First-principles data

With DFT-r2SCAN, we obtain for vanadium oxyphosphate [Pmmn] (non-spin-polarized) a density of 2.82 g/cm^3 and an E_coh per atom of 5.43 eV per atom.

With DFT-r2SCAN, we obtain for GeO3Zn2 [P2_1/c] a density of 5.17 g/cm^3, an energy above the convex hull of competing phases of 52 meV per atom and an E_coh per atom of 4.07 eV per atom.

Calculations on CoGe4Mn [I4/m] with DFT-r2SCAN yield a density of 7.40 g/cm^3, an energy above the convex hull of competing phases of 163 meV per atom, an E_coh per atom of 3.87 eV per atom and a density of states at the Fermi level of 0.23 per eV per atom.

With r2SCAN+rVV10, we obtain for AuGeSe3 [C2/m] a density of 6.61 g/cm^3, an energy above the convex hull of competing phases of 27 meV per atom and an E_coh per atom of 3.38 eV per atom.

With r2SCAN+rVV10, we obtain for Ag3PtSbTe4 [P21/c] a density of 8.49 g/cm^3, an energy above the convex hull of competing phases of 34 meV per atom, an E_coh per atom of 3.34 eV per atom and a density of states at the Fermi level of 0.29 per eV per atom.

Calculations on Ge2TaV [P2_1] with DFT-r2SCAN yield a density of 10.06 g/cm^3, an energy above the convex hull of competing phases of 85 meV per atom, an E_coh per atom of 5.37 eV per atom and a density of states at the Fermi level of 0.40 per eV per atom.

Calculations on Fe3KO6Sr [C222_1] with DFT-r2SCAN yield a density of 3.48 g/cm^3 and an E_coh per atom of 4.96 eV per atom.

With DFT-r2SCAN, we obtain for Co2FeSi [Fm-3m] a density of 7.65 g/cm^3, an energy above the convex hull of competing phases of -44 meV per atom, an E_coh per atom of 5.10 eV per atom and a density of states at the Fermi level of 0.17 per eV per atom.

Calculations on GeRh2S5 [C2] with r2SCAN+rVV10 yield a density of 4.94 g/cm^3, an energy above the convex hull of competing phases of 33 meV per atom and an E_coh per atom of 4.41 eV per atom.

With DFT-r2SCAN, we obtain for Ba2GeO3 [Pnma] a density of 5.65 g/cm^3, an energy above the convex hull of competing phases of 0 meV per atom and an E_coh per atom of 5.27 eV per atom.

Calculations on C2Cr2Nb [P6_3/mmc] with DFT-r2SCAN yield a density of 6.54 g/cm^3, an E_coh per atom of 5.91 eV per atom and a density of states at the Fermi level of 0.305 per eV per atom.

Calculations on lanthanum monofluoride [P6_3/mmc] with DFT-r2SCAN yield a density of 6.64 g/cm^3, an E_coh per atom of 5.07 eV per atom and a density of states at the Fermi level of 0.339 per eV per atom.

Calculations on BaHoLi3O4 [P2_1/m] with DFT-r2SCAN yield a density of 5.74 g/cm^3 and an energy above the convex hull of competing phases of 17 meV per atom.

Calculations on F5PZn4 [Cmcm] with r2SCAN+rVV10 yield a density of 4.59 g/cm^3, an energy above the convex hull of competing phases of 58 meV per atom and an E_coh per atom of 3.44 eV per atom.

With r2SCAN+rVV10, we obtain for AlMoO3(PO4) [P213] a density of 3.26 g/cm^3, an energy above the convex hull of competing phases of 41 meV per atom and an E_coh per atom of 5.85 eV per atom.

With r2SCAN+U, we obtain for Fe3MnO10P2 [P2_1/c] a density of 4.08 g/cm^3 and an energy above the convex hull of competing phases of 5 meV per atom.